Simulation summary

DD-RSH-CAM predicts that vanadium replacing Ge in argutite (GeO2) (remark: this method missed its lab check on levels) has an emission FWHM at 300 K for hole capture in charge state -1 of 0.74 eV. r²SCAN+rVV10//rev-vdW-DF2 gives the step in which adsorbed MoCl5 and adsorbed SiI3 react to give adsorbed MoCl4 and adsorbed SiClI3 on Si-terminated Mo5Si3(110) (remark: this method puts whole depositions too far uphill; a bond is so stretched that an adsorbate may be little more than its pieces) a reaction energy with each species adsorbed separately of -0.93 eV. PBEsol at r²SCAN's lattice gives P replacing Te adjacent to P replacing Te in CdTe (charge +2, C1 symmetry, local vibrational mode: the 2nd highest of 7 found about its light atoms, mainly a stretch of Cd-P) an ω_harm (64-site cell, 1 k-point) of 314 cm⁻¹. r2SCAN gives a free-standing [110] nanowire (d = 0.46 nm) of Al2Sc (Fd-3m) (5 atoms/cell, cell formula Al3Sc2) (remark: magnetic here, unlike the bulk, perhaps spuriously) an average change in bond distances from the unrelaxed bulk cut to the optimized geometry of -5.1 % and a largest center-to-center distance between atoms across the nanowire of 2.7 angstrom. r2SCAN gives an O atom (bonded to 3 In and 1 Ga; 3.14 Å from the defect) at interstitial H (charge -1; as a hydroxyl; nearest metals In at 2.3 Å, In at 2.4 Å, In at 2.7 Å, In at 2.9 Å and In at 2.9 Å) in amorphous In-Ga-O with In:Ga = 3:1 (remark: not checked against measurements; a learned potential made the glass; metals trap two of the electrons, and in HSE06 such forms are almost never as stable as charge +1; without the cell's charged background, about 0.2 eV higher per unit of positive charge; with the core hole its sign may differ) an initial-state contribution to the O 1s binding energy shift from the average over O atoms in the defect-free film of -0.27 eV and an O 1s binding energy shift in the initial-state approximation, relative to the same atom without the defect of -0.06 eV. rev-vdW-DF2//r²SCAN+rVV10 predicts that the reaction Al(acac)2* + F* → Al vacancy + AlF(acac)2(g) at a top Al atom (originally bonded to 6 F) on α-AlF3(01-12) at its sixfold site (1.92 nm² cell) (remark: not checked against measurements; a state may be metastable) has a desorption energy of the volatile etch product of 4.89 eV. PBEsol predicts that in-plane S diffusion along the coincidence interface between Cu(111) and Si-terminated 3C-SiC(111) (commensurate 13:9 interface supercell, rotated 13.9°, SiC strained -1.4%/-1.4%) (remark: the same calculation in r2SCAN missed its lab check; an idealized interface; may depend on the cell's width) has a migration energy of the S interstitial or interstitialcy along [-101] of 1.07 eV and a migration energy of the S interstitial or interstitialcy along [1-21] of 1.07 eV. rev-vdW-DF2 predicts that the reaction of W(CO)6 gas with 12 H2 gas to form solid tungsten, 3 C2H4(g) and 6 H2O(g) (remark: this method missed its lab check, putting depositions too far uphill) has an electronic energy change of the reaction, ΔE of -4.48 eV, a reaction free energy at 200 °C with each gas at 1 bar of -0.72 eV, a reaction free energy at 300 °C with each gas at 1 bar of -0.36 eV and a reaction free energy at 400 °C with each gas at 1 bar of 0.05 eV. rev-vdW-DF2 predicts that the band of the C-C stretch of CH3 bonded to C (mixed with the rock of CH3 bonded to C; symmetric N-C stretch of CH bonded to two C and N; the 2nd highest in wavenumber of 4 such; one mode per cell) at the reacting site after the step SiH3(NiPr2) → SiH3* + NiPr2* on bare (0001)-oriented Ru (A_cell = 1.0 nm²) (remark: the product may have lower forms) has an avg. bond length (stretching bonds) of 1.532 angstrom. r²SCAN on HSE06 geometries gives Zr replacing Si adjacent to Ga replacing Si in α-quartz SiO2 (P3_221) (charge 0, spin 1/2, about C1 symmetry, nucleus: Si with 4 O at 1.60 to 1.62 Å, 3.46 Å from the atom with the most spin) (remark: HSE06, which gave the structure, may spread the hole too far) a net spin within the atom's Voronoi cell of -0.001 electrons. r²SCAN on HSE06 geometries gives a N-on-O antisite defect adjacent to Al replacing Si in sinoite (Si2N2O) (charge 0, spin 1, about C1 symmetry, nucleus: Si with 4 N at 1.69 to 1.75 Å, 1.75 Å from the atom with the most spin) (remark: the isotropic part lacks core polarization) an isotropic hyperfine interaction with the ²⁹Si nucleus of 26.6 MHz and a ²⁹Si dipolar hyperfine coupling T (A∥ = a_iso + 2T) of -0.26 MHz. LAK on r²SCAN geometries gives an In atom (bonded to 6 O; 2.77 Å from the defect) at interstitial H (charge +1; as a hydroxyl; nearest metals Zn at 2.3 Å, Zn at 2.4 Å, Zn at 2.5 Å, Zn at 2.6 Å and In at 2.8 Å) in amorphous InGaZnO_x (In/Ga/Zn molar ratio 1/3/6) (remark: such values missed their lab check, which had only other elements; a learned potential made the glass; includes a lasting rearrangement of the glass) an indium-115 quadrupolar coupling C_Q of 230 MHz. DD-RSH-CAM predicts that Ba replacing Al in Al8SbAs7 (F-43m) (ordered alloy, 16e site, CN = 4 (As), mean bond 2.48 Å) (remark: a charge may not be stable; this method missed its lab check) has an upper limit of the stable charge-state range of 1 e and a lowest stable defect charge state of -1 e. RPBE//rev-vdW-DF2 gives the reaction Ir(cod)(Cp)* + O* → Ir(cyclo[CCHCHCHCH])(cod)* + OH* on Ir(111) precovered with 7.4 O per nm² (1.61 nm² cell, cod: 1,5-cyclooctadiene) (remark: a lower path, on which other bonds change too, may exist; the clean surface's cell may differ in width; the clean surface's value is doubtful) a change in transition-state energy from the clean surface, with both energies relative to the gas of 0.65 eV. HSE06 predicts that an O vacancy in a stack of amorphous Al2O3 between TiN(001) electrodes (6.8 Å from the electrode's outer plane at interface 2, in the amorphous Al2O3, at a site bonded to 3 Al, 8.6×10¹³ per cm²) (remark: one site in one model; not checked against measurements) has a scavenging energy to move this site's O into the electrode (negative if favourable), on an inner site of the electrode's N, which is pushed towards the interface or into it of 5.85 eV. r²SCAN on HSE06 geometries gives La replacing Zr adjacent to C replacing O in HfZrO4 (Pc) (polar orthorhombic phase, Hf and Zr in alternate (001) planes, charge 0, spin 1/2, on the O site with 1 Hf and 2 Zr at a mean 2.11 Å, about C1 symmetry, nucleus: C with 1 O at 1.44 Å, 1 Hf at 2.16 Å, 2 Zr at 2.18 to 2.88 Å and 1 La at 2.53 Å, part of the defect and with the most spin) a net spin within the atom's Voronoi cell of 0.679 electrons. r²SCAN+rVV10 gives a short-circuited Ru(0001)/ZrO2(111)/Ru(0001) capacitor with a polar Pca2_1 film (6 cation planes thick, hcp Ru strained to fit the film, abrupt single-domain model, polarization counted from cubic fluorite, polarized from bottom to top, with one O vacancy just under cation plane 2 from the bottom (by its place in the cubic fluorite), on a site that is fourfold in the bulk, one per 46 Å², neutral cell, planes counted from the interface that the polarization points away from) (remark: not checked against measurements; the defect may be spread over several sites) an out-of-plane polar shift between the cation and anion sublattices at cation layer 1 of -0.23 angstrom, an out-of-plane polar shift between the cation and anion sublattices at cation layer 2 of 0.03 angstrom, an out-of-plane polar shift between the cation and anion sublattices at cation layer 3 of 0.10 angstrom, an out-of-plane polar shift between the cation and anion sublattices at cation layer 4 of 0.14 angstrom, an out-of-plane polar shift between the cation and anion sublattices at cation layer 5 of 0.15 angstrom and an out-of-plane polar shift between the cation and anion sublattices at cation layer 6 of 0.20 angstrom. HSE06 on r²SCAN geometries predicts that the 12 Zn atoms in amorphous In-Zn-O with In:Zn = 5:1 (quenched sample no. 5, free of defects) (remark: such values missed their lab check; a learned potential made the glass) has an average absolute nuclear quadrupole coupling constant C_Q of ⁶⁷Zn across all sites of 19.9 MHz, a mean abs(C_Q) of ⁶⁷Zn (9 sites, Zn–O CN = 4) of 21.4 MHz and a mean abs(C_Q) of ⁶⁷Zn (3 sites, Zn–O CN = 5) of 15.4 MHz. binary-encounter-Bethe (BEB) theory on G0W0 levels//ωB97X-D3(BJ) gives gaseous LaCl2(NHtBu) (name: (tert-butylamido)dichlorolanthanum) (remark: not checked against measurements) a peak electron-impact TICS of 27.0 Å² and an electron energy at the ionization cross section maximum of 70 eV. r²SCAN ΔSCF on r²SCAN+rVV10 geometries predicts that an O atom (bonded to H and C, and to Hf of the surface; accepting an H bond from N, donating an H bond to O) of intact adsorbed MeOH on aminated monoclinic HfO2(001), with 3.8 bridging NH2 and 3.8 bridging OH per nm² (coverage 0.95 per nm²) (remark: not checked against measurements; the surface is metastable, as it has a lower form) has an O 1s BE shift from O bonded to H and C in methanol vapor of -0.95 eV, an initial-state part of the O 1s shift (relative to O bonded to H and C in gaseous MeOH) of 1.14 eV and a final-state (screening) part of the O 1s shift (relative to O bonded to H and C in gaseous MeOH) of -2.09 eV. PBEsol ΔSCF on r²SCAN geometries gives an O atom (bonded to 1 Al at 1.71 Å and 1 Ta at 1.90 Å with an angle of 139°; 2.0 Å into the amorphous Al2O3 from the electrode's outer plane) in a stack of amorphous Al2O3 between TaN(001) electrodes (remark: atoms' shifts narrowly missed their lab check; one small model of the interface; the stack has a lower, rebuilt form; the shift's zero is unsure by a few tenths of an eV) an O 1s binding energy shift relative to the average in amorphous Al2O3 at 3 to 5.5 Å from the metal of -1.69 eV, an initial-state O 1s CLS relative to the average line 3 to 5.5 Å into the amorphous Al2O3 from the metal of -0.72 eV and a screening contribution to the O 1s binding energy shift relative to the average at 3–5.5 Å from the metal in amorphous Al2O3 of -0.97 eV. PBE0-D3(BJ)/SMD//B3LYP-D4 predicts that the aqueous reaction GeF3-OSi(OH)3 + F⁻ (Ge–O cleavage, Ge silicate cluster model) (extra explicit waters: 3, etchant: 1 M, mechanism: associative) (remark: this method missed its lab check; no saddle was found, so a constrained structure stands in for it; in ωB97M-V/SMD it lies below a neighboring minimum, so is no barrier from that side) has a free energy of the Ge–F bond-forming transition state TS1 relative to the isolated reactants at 25 °C of 5.1 kJ mol⁻¹. HSE06 ΔSCF predicts that a Ge atom (bonded to 3 Ge at 2.48 to 2.54 Å; 4.7 Å from the defect's centre; 2.1 Å into the Ge from the interface) at interstitial H (charge -1; 5.0 Å into the Ge from the interface) in a stack of GeO2 on (001)-oriented Ge (remark: atoms' shifts narrowly missed their lab check; one small model of the interface) has a binding-energy shift of the Ge 2p photoemission line from its mean position in the defect-free Ge interior of -0.83 eV. rev-vdW-DF2//r²SCAN+rVV10 gives MoCl5 adsorbed on the hydroxylated (0001) surface of wurtzite ZnO with 5.6 bridging OH per nm² (molecular adsorption, coverage 0.92 nm⁻²) (remark: not checked against measurements; partly dissociated, with a bond stretched by over 18%; the slab has an unscreened polarization field; at best metastable, as a reacted form is lower in r2SCAN+rVV10; a bond of the surface opens) an electronic adsorption energy ΔE_ads, exothermic negative of -4.34 eV.